1. non-crystalline In–Ga–Zn oxide with [In]:[Ga]:[Zn] = 5:1:3, O atom (of those within 4 Å) whose 1s level changes most at interstitial H (charge -1): LAK ΔSCF on r2SCAN geometries (remark: not checked against measurements; a learned potential made the glass; without the cell's charged background, about 0.2 eV higher per unit of positive charge; some sites include a lasting rearrangement of the glass; most sites probably have a lower form) average O 1s binding energy shift of 24 sites with respect to the O average in the defect-free film -0.40 eV, O 1s core-level binding energy shift relative to the O average in the defect-free film (minimum over 24 sites) -0.94 eV, O 1s core-level shift (CLS) from the mean O 1s BE of the defect-free film, maximum across 24 sites 0.41 eV, ΔBE(O 1s) vs. the defect-free film's O mean, avg. of the 3 sites bonded to 2 In + 1 Zn -0.66 eV, ΔBE(O 1s) vs. the defect-free film's O mean, avg. of the 5 sites bonded to 2 In + 2 Zn -0.53 eV, ΔBE(O 1s) vs. the defect-free film's O mean, avg. of the 3 sites bonded to 3 In + 1 Zn -0.70 eV
2. clean Mo(110) surface, O atom (bonded to C and Hf) of intact adsorbed Hf(OEt)4, coverage 0.65 per nm²: RPBE ΔSCF on r2SCAN+rVV10 geometries (remark: not checked against measurements) core-level O 1s binding-energy shift (relative to O bonded to C and Hf in gaseous Hf(OEt)4, a mean over 4 such atoms, after adding the adsorbate-free surface's work function) -0.69 eV
3. bilayer model 2 of a-SiO2 on top of a-InGaZnO4, O atom (bonded to 1 N at 1.50 Å and 2 Si at 1.71 to 1.77 Å; bonded to the added N; 1.4 Å into the amorphous SiO2 from the interface) at an O vacancy with added N (charge +1; 1.6 Å into the amorphous SiO2 from the interface) in a stack: r2SCAN ΔSCF on HSE06 geometries (remark: atoms' shifts narrowly missed their lab check; one small model of the interface; includes this model's interface dipole) O 1s CLS vs. mean BE inside defect-free a-InGaZnO4 4.09 eV
4. amorphous HfO2 on amorphous In3GaZn2O8, O atom (bonded to 1 Al at 1.88 Å, 1 Zn at 1.94 Å and 1 In at 2.11 Å; bonded to the added Al; 1.3 Å into the amorphous In3GaZn2O8 from the interface) at Al on In's site with added H (charge +1; 0.6 Å into the amorphous In3GaZn2O8 from the interface) in a stack: HSE06 ΔSCF (remark: atoms' shifts narrowly missed their lab check; one small model of the interface) O 1s core-level shift relative to the same atom in the defect-free structure -0.22 eV
5. hexagonal La2O3 (P-3m1), Al on La's site next to Al on La's site, charge 0, atom: O with 2 Al at 1.81 to 1.86 Å and 2 La at 2.56 to 2.57 Å, 1.8 Å from the defect: r2SCAN ΔSCF (remark: such values missed their lab check) O 1s XPS chemical shift vs. the equivalent site in the defect-free crystal 1.30 eV, O 1s binding energy minus its site-averaged value in the defect-free lattice 1.43 eV, initial-state term of ΔEB(O 1s) (defective minus perfect crystal, same site) 0.57 eV, screening contribution to the O 1s binding-energy shift with respect to the corresponding site in the pristine crystal 0.73 eV
6. a-InGaZnO4 model prepared by cooling at 3 K/ps, hydroxyl's O at interstitial H (charge +1): HSE06 ΔSCF on r2SCAN geometries (remark: a learned potential made the glass; without the cell's charged background, about 0.2 eV higher per unit of positive charge; some sites include a lasting rearrangement of the glass) average O 1s binding energy shift of 33 sites with respect to the O average in the defect-free film 1.27 eV, O 1s core-level binding energy shift relative to the O average in the defect-free film (minimum over 33 sites) 0.75 eV, O 1s core-level shift (CLS) from the mean O 1s BE of the defect-free film, maximum across 33 sites 1.85 eV, avg. ΔBE(O 1s) (3 sites bonded to 2 In, vs. mean O BE of the defect-free film) 1.12 eV, ΔBE(O 1s) vs. the defect-free film's O mean, avg. of the 5 sites bonded to 2 In + 1 Zn 1.55 eV, ΔBE(O 1s) vs. the defect-free film's O mean, avg. of the 4 sites bonded to 1 In + 1 Ga 1.08 eV
7. indium gallium oxide (amorphous, 1 In per 1 Ga), O atom (of a hydroxyl; neighbours In at 2.09 Å (which has 6 O), In at 2.23 Å (5 O); H at 0.980 Å; 0.98 Å from the defect) at interstitial H (charge -1; as a hydroxyl; nearest metals Ga at 2.4 Å, In at 2.5 Å, In at 2.6 Å, Ga at 2.6 Å and Ga at 2.8 Å): LAK ΔSCF on r2SCAN geometries (remark: a learned potential made the glass; it may ionize in a larger cell; metals trap two of the electrons, and in HSE06 such forms are almost never as stable as charge +1; includes a lasting rearrangement of the glass; without the cell's charged background, about 0.2 eV higher per unit of positive charge) XPS chemical shift ΔEb of the O 1s level relative to its mean in the defect-free film 0.25 eV
8. SiO2/Si(110), O atom (bonded to 1 Si at 1.61 Å and 1 As at 1.77 Å with an angle of 150°; bonded to the added As; 1.9 Å into the amorphous SiO2 from the interface) at a Si dangling bond (backed by two O and one Si) with As in place of the Si (charge 0; 1.5 Å into the amorphous SiO2 from the interface) in a stack: HSE06 ΔSCF (remark: atoms' shifts narrowly missed their lab check; one small model of the interface) O 1s core-level shift relative to the same atom in the defect-free structure -0.57 eV
9. hydroxyl-covered β-Ga2O3(010) slab with 5.8 terminal and 5.8 bridging OH per nm² of surface, O atom (in C2H6GaO3; bonded to 2 O; accepting an H bond from O) of the adsorbed product of the step O-GaMe2* + O3 → O-GaMe(OOOMe)* (earlier: GaMe3 binds at O-H and loses Me as CH4), coverage 0.73 per nm²: r2SCAN ΔSCF on r2SCAN+rVV10 geometries (remark: not checked against measurements; the product may have lower forms; less sure, as electrons probably drifted into a level that the hole pulls down) O 1s chemical shift relative to O with 2 O neighbors in gas-phase O3 -7.53 eV, final-state (screening) contribution to the O 1s core-level binding-energy shift relative to O bonded to 2 O in gaseous O3 -2.79 eV
10. amorphous HfO2/amorphous In2O3 heterostructure, O atom (bonded to 1 N at 1.31 Å and 2 In at 2.26 to 2.34 Å; bonded to the added N; 1.7 Å into the amorphous In2O3 from the interface) at an O vacancy with 2 N in place of 2 O beside it (charge +5; spin moment 1 μB; 0.7 Å into the amorphous In2O3 from the interface) in a stack: HSE06 ΔSCF (remark: atoms' shifts narrowly missed their lab check; one small model of the interface; the mean of any spin-split line; includes a wider rearrangement of the stack; an unsure alignment; atoms move off their sites; the defect has rebonded away from its first site) O 1s CLS vs. mean BE inside defect-free a-In2O3 2.34 eV
11. Hf0.5Zr0.5O2 (orthorhombic, (100) orientation) on SiO2 (amorphous), O atom (bonded to 2 Hf at 2.08 to 2.17 Å and 1 Zr at 2.12 Å; 2.7 Å from the defect's centre; 1.9 Å into the orthorhombic Hf0.5Zr0.5O2 from the interface) at an O vacancy with added 2 F (charge 0; at the interface) in a stack: r2SCAN ΔSCF on HSE06 geometries (remark: atoms' shifts narrowly missed their lab check; one small model of the interface; the alloy is an ordered stand-in) O 1s core-level shift relative to the same atom in the defect-free structure 0.03 eV
12. indium zinc oxide (amorphous, 1 In per 1 Zn), O atom (neighbours Zn at 1.90 Å (which has 4 O), Zn at 1.95 Å (4 O), Zn at 1.99 Å (4 O), In at 2.25 Å (5 O); 2.86 Å from the defect) at interstitial H (charge -1; as H on metal; nearest metals In at 1.8 Å, In at 2.7 Å, Zn at 2.9 Å, In at 2.9 Å and Zn at 3.5 Å): HSE06 ΔSCF on r2SCAN geometries (remark: not checked against measurements; a learned potential made the glass; the structure isn't a minimum in HSE06; usually not the lowest form at this charge; without the cell's charged background, about 0.2 eV higher per unit of positive charge) XPS chemical shift ΔEb of the O 1s level relative to its mean in the defect-free film -0.12 eV